crystal, space group, functional, result
Sc₂NiP₂, P6₃/mmc, HSE06 hybrid DFT, calculated VBM–CBM gap 0.00 eV
HfV₂O₆, Cm, r2SCAN+U, calculated hydrostatic deformation potential of the lowest direct gap (dE/d ln V) 0.13 eV; log-log slope of magnetic moment versus volume 0.34; inverse volume compressibility 168 GPa
TbDyAg2O4, P-3m1, r2SCAN meta-GGA, valence-band hole effective mass within the ab plane 1.9 m_e; mh* along c 6.0 m_e
Rh4Zn3Sn, P4/mmm, r2SCAN meta-GGA, Rh 4d partial density of states at the Fermi level per eV per Rh atom 0.46; Zn 3d partial density of states at the Fermi level per eV per Zn atom 0.012; Sn 5s partial density of states at the Fermi level per eV per Sn atom 0.031; Sn 5p partial density of states at the Fermi level per eV per Sn atom 0.14